Simulation summary

non-crystalline Ga-Zn oxide of metal composition Ga:Zn = 5:1, O atom (bonded to 2 Ga and 1 Zn; 3.19 Å from the defect) at interstitial H (charge -1; as H on metal; nearest metals Ga at 1.7 Å, Ga at 1.8 Å, Ga at 2.8 Å, Ga at 3.0 Å and Ga at 3.6 Å) by DFT (r2SCAN) (remark: such values missed their lab check; a learned potential made the glass; usually not the lowest form at this charge; includes a lasting rearrangement of the glass) → ¹⁷O quadrupole coupling constant (C_Q) 5.12 MHz, quadrupolar asymmetry 0.46